Calculated properties

According to r2SCAN with spin-orbit coupling, InPb<sub>3</sub>PSe<sub>3</sub> (space group R3m) has an α<sub>R</sub> (VBM, r2SCAN) of 1.13 eV Å and a r2SCAN VBM valley splitting of 0.000 meV.

At the r2SCAN with spin-orbit coupling level, HfPbO<sub>3</sub> (space group P4mm) shows an α<sub>R</sub> (VBM, r2SCAN) of 0.30 eV Å and a r2SCAN VBM valley splitting of 0.000 meV.

According to r2SCAN with spin-orbit coupling, defect chalcopyrite In<sub>2</sub>HgTe<sub>4</sub> has an α<sub>R</sub> (VBM, r2SCAN) of 0.17 eV Å and a r2SCAN VBM valley splitting of 0.000 meV.

According to r2SCAN with spin-orbit coupling, InPbSeBr (space group R3m) has an α<sub>R</sub> (VBM, r2SCAN) of 0.92 eV Å and a r2SCAN VBM valley splitting of 0.000 meV.

At the r2SCAN with spin-orbit coupling level, AlIn<sub>2</sub>AsTe<sub>3</sub> (space group Pm) shows an α<sub>R</sub> (VBM, r2SCAN) of 0.58 eV Å and a r2SCAN VBM valley splitting of 0.000 meV.

According to r2SCAN with spin-orbit coupling, ZnIn2Te4 (space group I-4) has an α<sub>R</sub> (VBM, r2SCAN) of 0.21 eV Å and a r2SCAN VBM valley splitting of 0.000 meV.